## SnPd4As in Pnma
r2SCAN meta-GGA results
plasma energy: 3.64 eV
RMS Fermi velocity: 5.44 ×10⁵ m/s
ρ0λ product: 21.5 ×10⁻¹⁶ Ω m²
ħω_p,min: 3.45 eV
maximum Drude plasma frequency: 3.89 eV
figure of merit ρλ along the optimal transport axis: 19.0 ×10⁻¹⁶ Ω m²

## TaVW4 in P4/mmm
r2SCAN meta-GGA results
electron occupation of the 5d subshell per tantalum atom: 4.0
Ta 5d-band center vs. EF (occupied states): -2.41 eV
electron occupation of the 3d subshell per vanadium atom: 3.9
V 3d-band center vs. EF (occupied states): -1.64 eV
electron occupation of the 5d subshell per tungsten atom: 5.0
W 5d-band center vs. EF (occupied states): -2.44 eV